Calculations on YPdAg2 (space group Pmmn) with r2SCAN yield an energy of formation of -0.5 eV/atom.
Calculations on the (20-3) TiGa15Bi8P8 surface (space group C2) with r2SCAN+rVV10 yield a surface energy of 0.7 J/m2.
With r2SCAN+rVV10, we obtain for Li3Ga14 (space group R3m) a density of 4.99 g/cm³, an energy above competing phases of 17 meV/atom, a cohesive energy of 2.94 eV/atom and a states at Fermi level of 0.25 per eV per atom.
Calculations on NaPbBi2 (space group Cmm2) with r2SCAN yield a bulk modulus of 36 GPa.
Calculations on Ag vacancy in BaAg2GeS4 (space group I-42m) with the study of a defect (r2SCAN, against HSE06's band edges) yield a defect's formation energy in mid-gap, under the growth that favours it of -0.48 eV.
Calculations on an Al interstitial in YTa7O19 (space group P-6c2) with the study of a defect (r2SCAN, against HSE06's band edges) yield a defect's formation energy in mid-gap, under the growth that favours it of -3.30 eV and an interstitial's formation energy in mid-gap, from its element of -5.27 eV.
With vdW-DF3-opt2, we obtain for GeSiSe3 (space group C2/m) a net moment of 0.0 μB/atom.
Calculations on a neutral N vacancy in Zr3N4 (space group Pnma) (N-rich) with r2SCAN yield a defect formation energy of 2.9 eV.
Calculations on Ca2TaN3 (space group C2/c) with HSE06 yield a calculated least direct gap of 3.64 eV and a calculated band gap with spin-orbit coupling of 3.60 eV.
Calculations on ZrAu2 (space group I4/mmm) with r2SCAN (remark: the magnetic order is undecided) yield a net moment of 0.0 μB/atom.
With r2SCAN, we obtain for a neutral vacancy on the Al sublattice in rhombohedral perovskite BiAlO3 a change of the net moment by a vacancy of 1 μB.
Calculations on SrZnO2 (space group Pnma) with r2SCAN yield a bulk modulus of 104 GPa.